Calculations on GaN4Sc3 (space group Cmmm) (ε_biax = -1.5% in the (010) plane, all other strains zero) with hybrid DFT (HSE06) yield a calculated energy gap of 1.54 eV. With hybrid DFT (HSE06), we obtain for Cd3Hg2STe4 (space group R3m) a calculated energy gap of 0.59 eV. With hybrid DFT (HSE06), we obtain for beta-As2Co2O7 (pressure: 15 GPa) (remark: doubtful: the cells may be in different spin or electronic states, so their differences needn't come from the stated change) a calculated energy gap of 3.66 eV. With hybrid DFT (HSE06), we obtain for La2Pt4ZnAg3 (space group C222) (-1% biaxial strain in the (100) plane) a calculated energy gap of 0.00 eV. Calculations on HfS4Sn (space group P3m1) with PBE0-1/3 (remark: doubtful: the step to a band edge, which was taken from another method's bands, may not hold here) yield a calculated energy gap of 3.16 eV. With hybrid DFT (HSE06), we obtain for HfN3Zr2 (space group Immm) a calculated energy gap of 0.00 eV. With GW (G₀W₀@PBE), we obtain for K2Sn2TeSe5 (space group P1) a calculated energy gap of 2.07 eV. Calculations on AuC4N3 (space group Ima2) with sX-LDA yield a calculated energy gap of 4.27 eV.